DFT results

At the r2SCAN+U level, V2MoO5 (C2/m) shows a ρ_calc of 5.00 g/cm3, a decomposition energy (negative if stable) of 223 meV atom⁻¹ and a Fermi-level density of states of 0.09 per eV per atom.

At the r2SCAN+rVV10 level, Na3MoO4F (Pnma) shows a ρ_calc of 3.17 g/cm3, a decomposition energy (negative if stable) of 25 meV atom⁻¹ and an E_coh of 4.80 eV/atom.